First-principles data

compound; space group; case; functional; remark; result
C₄CaLi₂; Pnma; -; hybrid DFT (HSE06); -; calculated minimum direct band gap 4.40 eV
Cu₁₉Pd₁₃; Fm-3m; -; DFT (r2SCAN); -; average volume per atom 12.9 Å³ per atom
AuGaO₄Zr; P-1; -; DFT (r2SCAN); -; average volume per atom 14.7 Å³ per atom
MnRu₂Si₂Ti; P-3m1; (10-12) face, ISPIN = 1; DFT-PBEsol; -; work function Φ 4.22 eV
Co₃In; P4/nmm; -; DFT (r2SCAN); -; ΔEf 0.04 eV per atom
CrAl3C3; R3m; -; DFT-PBEsol; -; ΔEf 0.10 eV per atom
Cu5TeS4; R-3m; -; r2SCAN+rVV10; -; average volume per atom 18.0 Å³ per atom
Fe₄Si₂Zr; Pnnm; (021) face; DFT (r2SCAN); -; work function Φ 4.14 eV
Ca₂FeLaNb₂NiO₁₂Sr; Cc; (001) face; DFT (r2SCAN); may be polar; surface formation energy 1.16 J m⁻²
CO₂PScTh₂; R3m; -; DFT (r2SCAN); -; net magnetization 0.00 μ_B/atom
Fe₂Ge₂MgZn; P4/nmm; -; DFT (r2SCAN); -; net magnetization 0.81 μ_B/atom
SrCaNd2Co4; P3m1; -; DFT (r2SCAN); -; average volume per atom 26.0 Å³ per atom
NbP₅Ti₃; P2₁/m; -; r2SCAN+rVV10; -; average volume per atom 15.4 Å³ per atom
C₄Cr₃Li₂O₁₈Sc₃; P-1; -; hybrid DFT (HSE06); -; ΔEf -2.33 eV per atom
CaRu2Si; Pmma; -; DFT (r2SCAN); the magnetic order is undecided; net magnetization 0.44 μ_B/atom
Ni₅Sc; P6/mmm; (30-31) face; DFT (r2SCAN); -; surface formation energy 2.18 J m⁻²
CoFeMnSi; F-43m; -; DFT (r2SCAN); -; "shear modulus μ 131 GPa; Young's modulus 333 GPa"
FeIn₂Se₆Si; P2₁; -; r2SCAN+rVV10; -; "theoretical density 4.92 g/cm³; energy relative to competing phases 40 meV per atom; cohesive energy of the solid 3.66 eV per atom"
CoLi₂; R-3m; -; DFT (r2SCAN); -; net magnetization 0.00 μ_B/atom
Fe₃GaO₉Sc₂; P-3c1; -; r2SCAN+U; -; calculated bandgap energy 1.86 eV
Fe₆O₁₂U; R-3; (0001) face; DFT (r2SCAN); -; ionization potential (IP) 6.50 eV
H₃NaSSe; C2/m; (20-1) face; r2SCAN+rVV10; -; surface formation energy 0.16 J m⁻²
Mo₂O₅ (dimolybdenum pentoxide); C2/c; -; r2SCAN+U; -; mean altermagnetic spin-splitting energy ⟨ΔE⟩ 0.280 eV
Al₄Mn₄Pt₃; P4/mmm; -; DFT (r2SCAN); -; average volume per atom 15.1 Å³ per atom